{"compound": "orthorhombic HfO₂", "space_group": "Pca2₁", "system": "Zr_Hf–Si_Hf, charge -1, spin 1/2, about C1 symmetry, nucleus: Hf with 7 O at 2.11 to 2.25 Å, 3.28 Å from the atom with the most spin", "method": "r2SCAN on HSE06 geometries", "remark": "the electron may be partly the host's own", "N↑ − N↓ in the atom's Voronoi cell [electrons]": 0.008}